DFT results

In₂Cu₃Ag₃ (space group Pmm2), uniaxially strained by +2% along [100]
functional: PBEsol
N(E) within ~0.2 eV of EF: 0.288 states/eV per atom
energy relative to the unstrained structure: 0.658 meV per atom
uniaxial stress σ (positive in tension): 1.148 GPa

AuAg2In3 (space group Amm2), +2% uniaxial strain along [100]
functional: LDA
N(E) within ~0.2 eV of EF: 0.293 states/eV per atom
energy relative to the unstrained structure: 2.037 meV per atom
uniaxial stress σ (positive in tension): 1.698 GPa

Ga₂In₃N₂As₃ (space group R3m)
functional: revPBE+D3(BJ)
N(E) within ~0.2 eV of EF: 0.160 states/eV per atom

SnNiCu₂ (space group F4̄3m)
functional: PBE
N(E) within ~0.2 eV of EF: 0.392 states/eV per atom
Fermi velocity averaged over the Fermi surface: 8.330 10⁵ m/s

PbCdCa (space group P6̄2m), +2% [11̄00] uniaxial strain, lateral dimensions fixed
functional: PBEsol
N(E) within ~0.2 eV of EF: 0.210 states/eV per atom
energy relative to the unstrained structure: 2.070 meV per atom
uniaxial stress σ (positive in tension): 1.329 GPa

IrPdGe (space group P6₃/mmc), at 16 GPa
functional: SCAN
N(E) within ~0.2 eV of EF: 0.470 states/eV per atom

InAlAsN (space group Pmm2)
functional: SCAN
N(E) within ~0.2 eV of EF: 0.259 states/eV per atom
Fermi velocity averaged over the Fermi surface: 7.550 10⁵ m/s

InBP₂ (space group R3m), +1.2% biaxial strain parallel to (0001)
functional: PBEsol
N(E) within ~0.2 eV of EF: 0.060 states/eV per atom
energy relative to the unstrained structure: 2.044 meV per atom
average in-plane stress (tensile positive): 1.688 GPa